Within r2SCAN, ZrPdAgIn in F-43m is found to have a density of electronic states at εF of 0.37 per eV per atom. Within r2SCAN, orthorhombic Hf₂Ni₅Ir in Pbam, orthorhombic is found to have a density of electronic states at εF of 0.53 per eV per atom. monoclinic CaLa₂YAs₄ in P2/m, monoclinic was studied in r²SCAN+rVV10, where its density of electronic states at εF equals 0.61 per eV per atom. Within r2SCAN, CaNiPtGe2 in I-4m2 is found to have a density of electronic states at εF of 0.57 per eV per atom. LaYMg2 in P4/mmm was studied in r2SCAN, where its density of electronic states at εF equals 0.87 per eV per atom. Within r²SCAN+rVV10, hexagonal K₃PoS₂ in P-62m, hexagonal is found to have a density of electronic states at εF of 0.24 per eV per atom. Within r2SCAN, CaPt2Ge in Cmcm is found to have a density of electronic states at εF of 0.40 per eV per atom. monoclinic MoRhPt₆ in C2/m, monoclinic was studied in r2SCAN, where its density of electronic states at εF equals 0.78 per eV per atom. monoclinic Mg₁₇PdZn₁₁ in Cm, monoclinic was studied in r2SCAN, where its density of electronic states at εF equals 0.30 per eV per atom. FeGeAsO in P4/nmm was studied in r²SCAN+rVV10, where its density of electronic states at εF equals 0.25 per eV per atom. Within r2SCAN, Mg2RhAu5 in Pbam is found to have a density of electronic states at εF of 0.21 per eV per atom. Within r2SCAN, tetragonal Ca₂IrCu₃Ga₄ in P-4m2, tetragonal is found to have a density of electronic states at εF of 0.36 per eV per atom. Within r²SCAN+rVV10, orthorhombic Ba₃LaSe₄ in Cmmm, orthorhombic is found to have a density of electronic states at εF of 0.28 per eV per atom. Within r2SCAN, cubic Ta₆NbGa in Pm-3, cubic is found to have a density of electronic states at εF of 0.66 per eV per atom. MnSAt in Pmmn was studied in r²SCAN+rVV10, where its density of electronic states at εF equals 0.44 per eV per atom. Within r2SCAN, hexagonal ScCuGa in P6₃/mmc, hexagonal is found to have a density of electronic states at εF of 0.45 per eV per atom.